DFT results

Q: What does mBEEF give for ordered K₁.₇₅Rb₀.₂₅PdSSe (P1, #1) (remark: doubtful: it includes the strain energy of another functional's geometry)?
A: The excess enthalpy over a mechanical mixture of Cm Rb₂PdSSe and Cm K₂PdSSe is 1.683 meV per atom.